DFT results

r2SCAN+rVV10 run on graphite (C) (P6_3/mmc, no. 194), Cl on a lattice site (ClC) (site 2 of 2), 2.78% Cl (remark: doubtful: the moment doesn't fit the electron count, so bands are partly filled on this k-mesh) finished: net spin moment of the cell = 0.656 μB, largest spin moment on one atom = 0.072 μB
r2SCAN meta-GGA run on monoclinic CaWO4 (calcium tungsten oxide) (P2/c, no. 13), neutral interstitial Ar (Ar_{i}), 24-atom cell, from the pure elements finished: defect formation energy = 5.33 eV
r2SCAN meta-GGA run on tetragonal Y2Rh5As2 (yttrium rhodium arsenide) (P4/mmm, no. 123), Ni replacing Rh (NiRh) (14-fold site), 1 in 20 finished: density of states within about 0.4 eV of the Fermi level = 0.494 states/eV per atom
GGA-PBEsol run on ScAsS (P4/nmm), (100) surface, 5.5 Å film finished: surface energy = 1.28 J/m²